crystal  symmetry  system  theory  remark  result
TiNbMnRh  P4mm, no. 99  -  r2SCAN + spin-orbit coupling  -  Mn orbital moment for magnetization along the a axis 0.009 μB
Fe2TiCl8  C2/m, no. 12  -  r2SCAN+U+rVV10 shifted to the HSE06 gap  -  refractive index at 589 nm 1.43; optical absorption coefficient for vertical transitions at a wavelength of 589 nm 8.5 per μm
Sc3Zr3FeBi2  P-62m  -  r²SCAN  -  Curie point T_c 412 K; magnon bandwidth 256 meV
CrTi2S4  C2/m, no. 12  -  r2SCAN + spin-orbit coupling  -  MAE per unit volume 0.016 MJ/m³; MCA energy 0.012 meV per magnetic atom
TiMn4Ga  C2/m, no. 12  -  r2SCAN + spin-orbit coupling  -  MAE per unit volume 0.57 MJ/m³; MCA energy 0.078 meV per magnetic atom
MgHgS2  Pna2_1, no. 33  -  r²SCAN  -  rms vibrational amplitude of magnesium along a single axis at T = 298 K 0.123 Å; rms vibrational amplitude of mercury along a single axis at T = 298 K 0.163 Å; rms vibrational amplitude of sulfur along a single axis at T = 298 K 0.120 Å
W3MoS8  P-6m2, no. 187  holes  r2SCAN + spin-orbit coupling  The undoped crystal's own electrons and holes change the coefficient by 10 μV/K or more up to 10¹⁸ per cm³ at 900 K, and the second set's often at heavier doping and lower temperature too. Those values hang on the gap, and on giving electrons and holes the same relaxation time. r2SCAN usually makes a gap too narrow  peak thermoelectric power factor per relaxation time at 300 K for a thermopower magnitude of 100 μV/K or more 2.5 ×10¹⁰ W/(m K² s); peak thermoelectric power factor per relaxation time at 600 K for a thermopower magnitude of 100 μV/K or more 8.1 ×10¹⁰ W/(m K² s); peak thermoelectric power factor per relaxation time at 900 K for a thermopower magnitude of 100 μV/K or more 21 ×10¹⁰ W/(m K² s)
tetragonal strontium magnesium tungstate  -  W on the Mg site, at the defect's most favorable μ limit  r2SCAN with HSE06 band edges  -  formation energy (charge +3, Fermi level at VBM) -9.56 eV; formation energy (charge +2, Fermi level at VBM) -5.88 eV; formation energy (charge +1, Fermi level at VBM) -2.20 eV
Sc3Au2  P4/mbm, no. 127  recoil-free γ-ray resonance absorption by gold-197  r²SCAN  -  nuclear quadrupole splitting of Au 3.26 mm/s; zz component of the Au electric-field-gradient tensor in its principal axis system 30.7 ×10²¹ V/m²; quadrupole asymmetry parameter for gold 0.06
CaY2O4  Cmcm, no. 63  Ca self-interstitial, at the defect's most favorable μ limit  r2SCAN with HSE06 band edges  further charges may be stable  energy of defect formation with the Fermi level at the gap centre 0.67 eV
tantalum arsenide (TaAs)  I4_1md, no. 109  As_Ta–Ta_As double antisite, charge: 0  r²SCAN  -  energy cost of swapping two nearby atoms 6.01 eV
Ca2AuGa7  P-4m2, no. 115  -  r²SCAN  -  Au NQCC (absolute value) 192 MHz; highest pure quadrupole resonance frequency of gold 96.1 MHz
P-62m TaN(10-10) on a P3_121 BeF2(10-10) substrate  -  -  r2SCAN+rVV10 with HSE06 band edges  this method failed a lab check: a barrier's change between two metals on one substrate  electron barrier height 2.82 eV; hole barrier height 8.25 eV
Nb2PdSe2S4  C2/m, no. 12  -  r2SCAN + spin-orbit coupling  The undoped crystal's own electrons and holes change the coefficient by 10 μV/K or more up to 10²¹ per cm³ at 300 K, up to 10²¹ at 600 K and up to 10²¹ at 900 K, and the second set's often at heavier doping and lower temperature too. Those values, of which some even have their sign reversed, hang on the overlap, and on giving electrons and holes the same relaxation time. r2SCAN can close a real gap  intrinsic thermopower along the third most conductive direction at 300 K -2 μV/K
NaBaMoF6  P312, no. 149  -  r2SCAN + spin-orbit coupling  -  MAE per unit volume 0.22 MJ/m³; MCA energy 0.21 meV per magnetic atom; magnetic anisotropy field H_K 2.4 T; κ (magnetic hardness) 2.34; upper limit of the energy product 10 kJ/m³
LiYb2OsO6  P21/c  189Os Mössbauer spectrum  r²SCAN  -  Os quadrupole interaction eQV_zz 3.30 mm/s; zz component of the Os electric-field-gradient tensor in its principal axis system 4.63 ×10²¹ V/m²; quadrupole asymmetry parameter for osmium 0.71